* trigonal BaGe4O9 (20-21) [P321, #150]: r2SCAN specific surface energy 1.17 J m⁻²
* monoclinic CaMo5O8 (012) [P21/c, #14]: r2SCAN specific surface energy 2.08 J m⁻²
* Lu3Ni2Ga4 [P-6], (10-10) surface, no spin: r2SCAN specific surface energy 1.55 J m⁻²
* orthorhombic Tb2AgSi3 (102) [Fmmm, #69]: r2SCAN specific surface energy 1.16 J m⁻²
* YZrRu2 [P4/mmm], (210) surface: r2SCAN+rVV10 specific surface energy 2.42 J m⁻²
* tetragonal Tl2HgSnTe4 (100) [I-42m, #121]: r2SCAN specific surface energy 0.18 J m⁻²
* tetragonal LaMg6Ga2 (112) [P4/mmm, #123]: r2SCAN specific surface energy 0.83 J m⁻²
* hexagonal BaAgBi (0001) [P63/mmc, #194]: r2SCAN specific surface energy 0.68 J m⁻²
* monoclinic Mg2ZnS3 (101) [Cc, #9]: r2SCAN specific surface energy 0.63 J m⁻²
* orthorhombic La3Ni3Si7 (100) [Amm2, #38], spin polarization neglected: r2SCAN specific surface energy 1.36 J m⁻²
* Ag2ZnSnS4 [I-42m], (103) surface: r2SCAN+rVV10 specific surface energy 0.61 J m⁻²
* K3Pt4In4 [I-43m], (411) surface: r2SCAN specific surface energy 0.64 J m⁻²
* monoclinic Ti2Mo2C3 (201) [C2/m, #12]: r2SCAN specific surface energy 2.45 J m⁻²
* Sc6Ni5Ru [Cmmm], (100) surface, no spin: r2SCAN specific surface energy 1.55 J m⁻²
* tetragonal Sc16Al47Si (100) [I4/mmm, #139]: r2SCAN specific surface energy 1.52 J m⁻²
* monoclinic Sc4Te4Se (201) [C2/m, #12]: r2SCAN specific surface energy 0.41 J m⁻²
* cubic CuBe4Al (111) [F-43m, #216]: r2SCAN specific surface energy 1.67 J m⁻²
* KMg2Au3 [Cmcm], (111) surface: r2SCAN specific surface energy 0.59 J m⁻²
* tetragonal TiGeSb (001) [P4/nmm, #129]: r2SCAN specific surface energy 0.89 J m⁻²
* monoclinic Ca7AgV8O16 (100) [C2, #5]: r2SCAN specific surface energy 0.99 J m⁻²
* orthorhombic Ca5Al2Sb6 (010) [Pbam, #55]: r2SCAN specific surface energy 0.67 J m⁻²
* orthorhombic Al5O3N3 (100) [Pmm2, #25]: r2SCAN (remark: may be polar) specific surface energy 2.23 J m⁻²
* ScHf6N8 [Fm-3m], (100) surface: r2SCAN specific surface energy 1.61 J m⁻²
* Mg2Sn2As3P [C2], (101) surface: r2SCAN+rVV10 specific surface energy 0.83 J m⁻²